Simulation summary

Task: estimate the GGA-PBEsol result for monoclinic PbLaO₂F [P2₁/m, monoclinic].
Answer: m_h* (harmonic average over directions) 1.248 m_e, Hill shear modulus 20.72 GPa, VRH Young's modulus 53.21 GPa, polycrystalline Poisson's ratio ν (Hill average) 0.284 and isotropic aggregate V_P 3.181 km/s

Q: What does vdW-DF2 give for cubic Cs₃SO₄H [P-43m, cubic]?
A: The m_h* (harmonic average over directions) is 0.615 m_e, the Hill shear modulus is 13.42 GPa, the VRH Young's modulus is 34.85 GPa, the elastic constant C11 is 45.97 GPa and the elastic constant C12 is 20.16 GPa.

Task: estimate the TASK result for hexagonal SrCaNI [P-6m2, hexagonal].
Answer: m_h* (harmonic average over directions) 6.154 m_e

Q: What does TASK give for triclinic CsMgBeBr₅ [P1, triclinic] (remark: doubtful)?
A: The m_h* (harmonic average over directions) is 3.248 m_e.

Task: estimate the r2SCAN-L result for trigonal GaAl₂BN₄ [P3m1, trigonal].
Answer: m_h* (harmonic average over directions) 0.766 m_e

Q: What does LDA give for BiFeB2O6 [R-3] (remark: not the ground state)?
A: The m_h* (harmonic average over directions) is 1.192 m_e and the largest single-site spin moment (m_max) is 4.175 μB.

Q: What does GGA-PBEsol give for monoclinic RbKP₂F₈ [C2, monoclinic] (remark: doubtful)?
A: The m_h* (harmonic average over directions) is 6.148 m_e.

Q: What does GGA-PBEsol give for orthorhombic ScGeNO₂ [Imma, orthorhombic]?
A: The m_h* (harmonic average over directions) is 0.677 m_e.

Task: estimate the optB88-vdW result for monoclinic SrCuBiTe₃ [P2₁/m, monoclinic] (remark: doubtful).
Answer: m_h* (harmonic average over directions) 0.712 m_e

Task: estimate the LDA result for BeZnTeSe [Cc].
Answer: m_h* (harmonic average over directions) 0.271 m_e and enthalpy of mixing ΔH_mix from the I-42d end members BeZnTe₂ and BeZnSe₂ 17.47 meV/atom

Task: estimate the LMBJ result for monoclinic CdPSeS₂ [C2/m, monoclinic] (remark: doubtful).
Answer: m_h* (harmonic average over directions) 1.031 m_e

Task: estimate the r²SCAN result for Rb2CdSnBr6 [R3].
Answer: m_h* (harmonic average over directions) 0.683 m_e

Task: estimate the r2SCAN+D3(BJ) result for La4Se3SAt4 [Cm].
Answer: m_h* (harmonic average over directions) 0.692 m_e, highest Gamma-point phonon wavenumber of the calculated cell 240.4 cm-1 and enthalpy of mixing ΔH_mix from the R-3m end members LaSAt and LaSeAt 4.885 meV/atom

Q: What does r²SCAN give for monoclinic Al₂B₄AsP₅ [Cm, monoclinic]?
A: The m_h* (harmonic average over directions) is 0.350 m_e and the enthalpy of mixing ΔH_mix from the P3m1 end members AlB₂As₃ and AlB₂P₃ is -0.468 meV/atom.

Q: What does r²SCAN give for rhombohedral InGeS [R-3m, rhombohedral]?
A: The m_h* (harmonic average over directions) is 0.188 m_e.

Task: estimate the PBEsol+D3(BJ) result for orthorhombic Ga₂AlPAs₂ [Imm2, orthorhombic].
Answer: m_h* (harmonic average over directions) 0.173 m_e